Computed values

Task: estimate the rev-vdW-DF2//r2SCAN+rVV10 result for the reaction triazole → C2H2N3* + H* (by N-H scission; triazole = 1,2,4-triazole) on bare Cu(111) surface (in-plane cell area 0.88 nm²) (remark: r2SCAN+rVV10 missed its lab check on barriers).
Answer: surface reaction barrier starting from the adsorbed state 1.03 eV and E$_{TS}$ relative to the separated reactants 0.28 eV